First-principles data

[DFT (r2SCAN)] ScHfCS in P-3m1: mean Bader basin volume V_Bader of Sc = 9.9 Å^3, mean Bader basin volume V_Bader of Hf = 12.2 Å^3, mean Bader basin volume V_Bader of C = 16.3 Å^3, mean Bader basin volume V_Bader of S = 22.1 Å^3
[DFT (r2SCAN)] YMgPt4Ga2 in No. 166: D(EF) = 0.42 per eV per atom
[r2SCAN+U] scheelite-type terbium chromate(V): effective mass of electrons = 2.10 m₀
[DFT (r2SCAN)] Y3RuZn in No. 69: ε′(633 nm) = -0.68, dielectric loss factor ε″ at 633 nm wavelength = 18
[r2SCAN+U] elpasolite Rb2KCrF6: number of 4p electrons per rubidium atom in filled states = 6.0, mean energy of the filled rubidium 4p states measured from the valence band edge = -9.42 eV, number of 3p electrons per potassium atom in filled states = 6.0, mean energy of the filled potassium 3p states measured from the valence band edge = -11.41 eV, number of 3d electrons per chromium atom in filled states = 3.9, mean energy of the filled chromium 3d states measured from the valence band edge = -1.99 eV
[DFT (r2SCAN)] Ni3AuC in No. 221: computed energy gap = 0.00 eV
[DFT (r2SCAN)] Ca4AgZn3 in No. 25 (remark: metallic, and in good metals electrons carry most of the heat): B/G ratio = 2.39, longitudinal sound velocity = 3.91 km/s, shear-wave speed cs = 2.02 km/s, Debye sound velocity vD = 2.26 km/s, TD = 226 K, amorphous limit of the lattice thermal conductivity = 0.50 W/(m·K)
[r2SCAN+rVV10] AuAlSe2 in No. 5: energy above the convex hull = 75 meV per atom, energy of cohesion = 3.81 eV/atom, ρ = 6.55 g/cm^3, SOC-corrected formation energy = -0.556 eV/atom
[DFT (r2SCAN)] SrV2O6 in P-31m: elastic shear modulus = 32.4 GPa, Young's modulus = 88.6 GPa, transverse contraction ratio = 0.37, ρ = 4.15 g/cm^3, bulk modulus under hydrostatic loading = 98.9 GPa, AU = 6.0
[DFT (r2SCAN)] EuRu2P2 in No. 139: Eu local moment = 6.80 μ_B
[DFT (r2SCAN)] Pa2VF11 in No. 15: number of 2p electrons per fluorine atom in filled states = 5.4, centre of gravity of the occupied F 2p states with respect to the Fermi energy = -6.37 eV
[DFT (r2SCAN)] Rb2SrRu2O7 in I4/mmm: energy above the convex hull = 2 meV per atom, energy of cohesion = 4.69 eV/atom, ρ = 5.61 g/cm^3